r²SCAN predicts that TiVCr (space group I4mm) has a formation energy from the elements of 0.05 eV/atom.
r²SCAN predicts that BaAlPaO5 (space group C2/c) has a formation energy from the elements of -3.53 eV/atom.
r²SCAN gives Mg₄MnTa₃N₈ (space group R3̄m, no. 166) a formation energy from the elements of -1.19 eV/atom.
r²SCAN predicts that Y4N3F (space group Cmmm) has a formation energy from the elements of -2.12 eV/atom.
r²SCAN gives RaSr3Sn4O12 (space group Amm2) a formation energy from the elements of -2.44 eV/atom.
In the lab, SrO2 (I4/mmm) shows a formation enthalpy of -151.71 kcal/mol, or -2.1929 eV/atom. r²SCAN predicts that SrO₂ (space group Immm, no. 71) has a formation energy from the elements of -2.08 eV/atom.
r²SCAN gives spinel Y₂ZnS₄ a formation energy from the elements of -1.94 eV/atom.
r2SCAN+rVV10 predicts that C₈H₁₄INO₂Si (space group P2₁, no. 4) has a formation energy from the elements of -0.33 eV/atom.